Task: estimate the Quantum ESPRESSO (PBE, equivalent core) result for the O-bridged dimer H2P–Si–O–Si(O)–OH (strain ε = −0.5%).
Answer: O 1s shift 0.09 eV and Si 2p shift of the left atom 1.33 eV